According to r2SCAN ΔSCF on r2SCAN+rVV10 geometries, a C atom (bonded to 2 C and 2 Co) of intact adsorbed dicobalt hexacarbonyl tert-butylacetylene on clean m-HfO2(-111) (adsorbed at a surface density of 0.76 × 10¹⁴ per cm²) (remark: its lab check passed, but had no case like this; at best metastable, as a reacted form is lower; less sure, as electrons probably drifted into a level that the hole pulls down) has an E_B(C 1s) (adsorbate-free surface E_vac = 0, calibrated to one experimental line) of 289.16 eV.
According to PBEsol ΔSCF on r2SCAN+rVV10 geometries, a C atom (bonded to H and 2 C; C-C 1.39 Å) of intact adsorbed pyridine on bare a-Al2O3 (adsorbed at a surface density of 0.90 × 10¹⁴ per cm²) (remark: one small patch, and a learned potential made the glass; a bond of the surface opens; less sure, as electrons probably drifted into a level that the hole pulls down) has an E_B(C 1s) (adsorbate-free surface E_vac = 0, calibrated to one experimental line) of 292.33 eV.
According to r2SCAN ΔSCF on r2SCAN+rVV10 geometries, a C atom (in C4H11O2Si; bonded to 3 H and C; one of 2 alike) of the adsorbed product of the step O-Si(OEt)3* → O-SiH(OEt)2* + MeCH=O (earlier: Si(OEt)4 binds at O-H and loses OEt as EtOH) on α-cristobalite SiO2(101) with 4.9 single silanols per nm² (coverage 0.61 per nm²) (remark: its lab check passed, but had no case like this; the product may have lower forms) has an E_B(C 1s) (adsorbate-free surface E_vac = 0, calibrated to one experimental line) of 290.57 eV.